Q: What does PBEsol on rescaled r2SCAN geometries give for the interstitial-interstitial B–O complex in cubic Al (aluminum) (Fm-3m) (108-site supercell, B–O distance 2.62 Å, no shared host neighbors, B coordinated by 4 Al and O by 4 Al) (remark: not checked against measurements; takes r2SCAN's k-mesh correction, which is too large for this functional)?
A: The binding energy (positive if they attract) is -0.516 eV.

Task: estimate the r2SCAN+rVV10 result for one Na atom on substrate-free graphene with a hexagonal six-atom vacancy whose 6 undercoordinated edge atoms are exchanged for N (remark: this method missed its lab check).
Answer: binding energy (at its deepest site, against the free atom, positive if bound) 4.59 eV, energy relative to bulk Na (at its deepest site) -3.46 eV and energy relative to an adatom on the pristine sheet (at its deepest site) -3.67 eV

Task: estimate the r²SCAN result for the Si-O pair (Si on Cu's site and interstitial O) in Cu (Fm-3m) (108-site supercell, 1.65 Å apart, sharing no host neighbours, O beside 3 Cu) (remark: not checked against measurements).
Answer: binding energy (positive if they attract) 0.468 eV

Q: What does rev-vdW-DF2 on r2SCAN+rVV10 geometries give for one Pt atom on a free-standing pristine HfSe2 monolayer with the octahedral 1T structure (remark: the same calculation in r2SCAN+rVV10 missed its lab check; may not be converged)?
A: The binding energy (at its deepest site, against the free atom, positive if bound) is 4.70 eV and the energy relative to the free atom (at the transition state for passing through) is -3.39 eV.

Q: What does RPBE on rescaled r2SCAN geometries give for the In-Zn pair (In on Ag's site and Zn on Ag's site) in Ag (Fm-3m) (108-site supercell, 4.13 Å apart, on lattice sites 4.11 Å apart, sharing 4 host neighbours) (remark: the same calculation in r2SCAN missed its lab check on indium's pairs in Cu and Ag)?
A: The binding energy (positive if they attract) is 0.000 eV.

Task: estimate the rev-vdW-DF2 result for one Ir atom on free-standing monolayer 1H-NbS2 with one S vacancy in the upper face (remark: the same calculation in r2SCAN+rVV10 missed its lab check).
Answer: binding energy (at its deepest site, against the free atom, positive if bound) 6.56 eV, energy relative to the free atom (at the transition state for passing through) -4.74 eV, energy relative to bulk Ir (at its deepest site) 1.15 eV, energy relative to bulk Ir (at the transition state for passing through) 2.97 eV, energy relative to an adatom on the pristine sheet (at its deepest site) -0.64 eV and energy relative to an adatom on the pristine sheet (at the transition state for passing through) 1.18 eV

Task: estimate the rev-vdW-DF2 on r2SCAN+rVV10 geometries result for one Ni atom on free-standing monolayer 1H-MoTe2 with O in place of one Te of the upper face (remark: the same calculation in r2SCAN+rVV10 missed its lab check).
Answer: binding energy (at its deepest site, against the free atom, positive if bound) 3.51 eV and energy relative to the free atom (at the transition state for passing through) -2.73 eV

Q: What does r2SCAN+rVV10 give for Ir single atom on defective free-standing 1H-WS2 monolayer with a seven-atom vacancy (1 W + its 6 S neighbours) (remark: this method missed its lab check; the empty opening is metastable)?
A: The binding energy (at its deepest site, against the free atom, positive if bound) is 8.94 eV, the energy relative to bulk Ir (at its deepest site) is -1.35 eV and the energy relative to an adatom on the pristine sheet (at its deepest site) is -6.13 eV.

Q: What does RPBE on r2SCAN+rVV10 geometries give for one Sc atom on a free-standing pristine ZrS2 monolayer with the octahedral 1T structure (remark: the same calculation in r2SCAN+rVV10 missed its lab check; may not be converged)?
A: The binding energy (at its deepest site, against the free atom, positive if bound) is 4.41 eV and the energy relative to the free atom (at the transition state for passing through) is -1.88 eV.

Q: What does r2SCAN+rVV10 give for Y single atom + V_S(top) in free-standing 1T-SnS2 monolayer (remark: this method missed its lab check)?
A: The binding energy (at its deepest site, against the free atom, positive if bound) is 8.10 eV, the energy relative to the free atom (at the transition state for passing through) is -5.37 eV, the energy relative to bulk Y (at its deepest site) is -3.76 eV, the energy relative to bulk Y (at the transition state for passing through) is -1.03 eV, the energy relative to an adatom on the pristine sheet (at its deepest site) is -2.19 eV and the energy relative to an adatom on the pristine sheet (at the transition state for passing through) is 0.53 eV.

Task: estimate the HSE06+rVV10 on r2SCAN+rVV10 geometries result for single Mn atom on unsupported 1H-phase WS2 monolayer with one substitutional O at an upper-face S site (remark: the same calculation in r2SCAN+rVV10 missed its lab check).
Answer: binding energy (at its deepest site, against the free atom, positive if bound) 0.78 eV, energy relative to the free atom (at the transition state for passing through) 3.64 eV, energy relative to an adatom on the pristine sheet (at its deepest site) -0.45 eV and energy relative to an adatom on the pristine sheet (at the transition state for passing through) 3.97 eV

Task: estimate the HSE06+rVV10 on r2SCAN+rVV10 geometries result for Ni single atom + V_S(top) in free-standing 1T-ZrS2 monolayer (remark: the same calculation in r2SCAN+rVV10 missed its lab check).
Answer: binding energy (at its deepest site, against the free atom, positive if bound) 3.85 eV, energy relative to the free atom (at the transition state for passing through) -1.89 eV, energy relative to an adatom on the pristine sheet (at its deepest site) -0.28 eV and energy relative to an adatom on the pristine sheet (at the transition state for passing through) 1.68 eV